CsEuO₃Zn (No. 63), U: 5, valence: 3 | r2SCAN+U, with Eu³⁺ and U = 5 eV | r2SCAN+U energy of the highest occupied 4f state: -3.6 eV | bottom of the unoccupied 4f states (r2SCAN+U): 2.2 eV